{"compound": "vacancy-compensated Bi-doped Pca2₁ Hf0.5Zr0.5O2, Bi on 18.8% of cation sites and vacancies on 4.69% of O sites", "system": "stress-free, one quasi-random Hf13Zr13Bi6O61 cell", "method": "DFT-PBEsol", "remark": "not checked against measurements; the polar phase is strongly distorted", "mean optical dielectric constant": 5.64}